First-principles data

| compound | space group | functional | worst-axis resistivity scaling figure of merit ρ0 × λ [×10⁻¹⁶ Ω m²] |
|---|---|---|---|
| Ge₂MnPd₈ | Cm | DFT-r2SCAN | 23.0 |
| Lu₃Tl₅ | Cmcm | DFT-r2SCAN | 21.9 |
| BAM (aluminum magnesium boride) | - | DFT-r2SCAN | 62.9 |
| Na3PaHf2S6 | C2/m | DFT-r2SCAN | 210 |
| CaPd₂Zn₁₀ | Fmmm | DFT-r2SCAN | 13.0 |
| La2Pt2Au3 | C2/m | DFT-r2SCAN | 30.3 |
| Bi₄Ti₃Y | Fmmm | DFT-r2SCAN | 124 |
| N₃Nb₂ | Pnma | DFT-r2SCAN | 61.9 |
| CaGa₆Mg | Pmm2 | DFT-r2SCAN | 27.5 |
| Au₃Cu₄Zn | Immm | DFT-r2SCAN | 9.95 |
| Pt₉TiY₂ | P4/mmm | DFT-r2SCAN | 20.7 |
| BaMgAu4In2 | R-3m | DFT-r2SCAN | 39.4 |
| S₄ScY₄ | I4/m | DFT-r2SCAN | 18.6 |
| Sc6GeSi2Se3 | C2/m | DFT-r2SCAN | 53.0 |
| B₂MoRu₅Y₂ | P4/mbm | DFT-r2SCAN | 23.6 |
| HfTi5C3 | C2/m | DFT-r2SCAN | 18.8 |